Relaxed structures from a DFT study of an O vacancy holding one H in amorphous In-Si oxide (In:Si = 5:1)

They can include metastable forms and reference structures, such as a clean host or a free molecule. Learned potentials proposed many of the starting structures, and made any amorphous part.

A periodic cell (HIn50O94Si10, charge +1), relaxed in HSE06:
155
Lattice="12.8257 0 0 0 12.8257 0 0 0 12.8257" pbc="T T T"
O 5.18 0.754 0.054
Si 4.262 2.037 0.162
In 9.936 5.572 0.207
O 8.006 6.348 0.231
O 4.622 7.763 0.32
O 12.504 3.68 0.358
In 6.532 4.858 0.385
In 3.371 9.58 0.397
In 10.265 12.401 0.483
In 12.454 8.025 0.585
O 2.772 1.718 0.733
O 10.798 1.496 0.815
In 7.036 11.011 0.84
O 2.62 11.451 1.003
O 4.919 3.246 1.115
O 0.421 6.163 1.187
O 10.477 7.623 1.242
O 2.946 5.04 1.45
In 8.212 7.997 1.639
O 0.578 0.641 1.797
O 10.289 4.576 2.082
O 0.169 9.305 2.108
In 11.94 2.393 2.228
Si 4.057 4.167 2.216
O 7.55 4.313 2.167
In 0.189 11.43 2.16
O 8.379 10.03 2.281
O 5.766 11.237 2.333
O 10.942 11.671 2.327
O 3.419 9.265 2.45
O 6.399 8.204 2.635
In 2.179 1.561 2.76
O 5.141 5.279 2.768
In 4.562 7.481 2.827
Si 8.93 4.883 2.883
In 1.34 5.429 2.919
O 0.821 3.348 3.015
In 3.813 11.345 2.969
O 8.851 6.518 3.058
O 3.543 3.214 3.399
In 10.81 7.318 3.367
O 2.667 6.995 3.507
In 1.599 8.88 3.516
O 3.741 0.474 3.638
In 9.678 10.882 3.733
O 1.62 11.101 3.721
O 12.723 6.793 3.827
In 6.576 9.934 3.83
O 10.874 1.954 3.894
In 6.537 4.454 4.122
O 8.642 4.32 4.382
O 10.32 9.018 4.424
O 7.829 11.341 4.641
O 1.274 1.137 4.663
O 4.727 10.46 4.7
O 1.65 5.124 5.07
O 4.866 7.438 5.14
In 4.412 1.617 5.19
In 1.353 3.111 5.181
O 7.439 8.29 5.294
Si 11.136 2.31 5.412
O 10.516 6.35 5.433
O 5.79 3.122 5.457
O 1.887 8.821 5.549
In 1.555 12.157 5.503
O 12.175 3.582 5.567
In 12.491 5.736 5.687
In 2.787 6.877 5.678
O 10.157 11.78 5.669
O 6.68 5.721 5.855
Si 6.293 7.332 5.916
O 11.762 0.996 6.208
O 9.83 2.822 6.229
In 9.47 8.27 6.162
In 9.281 4.939 6.335
O 2.979 2.604 6.394
O 12.701 11.287 6.37
Si 11.41 12.273 6.531
O 4.997 0.229 6.564
In 8.152 11.697 6.589
In 4.514 10.828 6.665
O 0.779 6.817 7.032
In 0.54 8.985 7.055
O 2.647 11.651 7.159
In 5.891 4.136 7.285
O 3.45 6.065 7.442
O 8.772 9.819 7.431
O 6.298 7.691 7.538
O 11.363 8.706 7.452
H 4.087 9.202 7.475
O 7.963 4.093 7.709
O 9.191 6.771 7.7
O 6.35 11.132 7.683
O 8.082 0.562 7.831
O 0.625 3.767 8.023
In 9.108 2.339 8.098
O 10.943 12.165 8.109
In 2.226 2.326 8.22
O 11.113 4.904 8.187
In 6.019 0.646 8.261
O 5.307 2.622 8.634
O 1.104 0.668 8.704
O 11.182 2.282 8.666
In 1.741 5.633 8.666
In 4.473 7.376 8.702
In 10.42 10.211 8.713
Si 12.004 3.698 8.818
In 11.125 6.942 8.814
In 7.017 9.508 8.755
O 1.447 9.532 8.87
O 5.713 5.448 8.993
In 7.689 6.209 9.027
In 1.835 11.553 9.09
O 2.756 3.841 9.548
In 12.025 0.52 9.609
O 0.185 6.697 9.632
O 5.18 8.978 9.835
O 8.631 10.827 9.924
O 10.493 8.55 9.993
O 8.512 2.23 10.109
O 2.948 6.872 10.109
O 7.607 8 10.198
O 12.448 11.281 10.16
O 6.3 12.792 10.179
In 5.019 3.9 10.34
O 8.731 5.002 10.272
O 12.359 3.67 10.412
In 1.296 8.206 10.467
In 8.388 0.03 10.643
O 2.797 12.085 10.877
O 10.491 0.557 11.046
Si 8.402 3.608 10.995
In 1.668 3.133 11.242
In 9.094 9.241 11.283
O 0.539 1.414 11.428
In 4.788 12.2 11.417
O 3.824 2.627 11.533
O 6.889 3.562 11.599
Si 12.094 10.665 11.628
In 5.948 8.426 11.674
O 12.623 9.142 11.673
In 11.282 2.435 11.881
O 1.492 5.084 11.903
O 4.978 5.364 11.89
O 11.7 6.039 12.078
O 10.536 10.606 12.099
O 9.537 3.62 12.175
In 3.21 6.333 12.34
O 5.203 10.424 12.364
O 2.011 8.127 12.473
In 1.617 0.071 12.654
Si 0.087 5.182 12.746
O 7.638 9.161 12.702
O 8.27 12.325 12.685
O 12.747 11.598 12.779
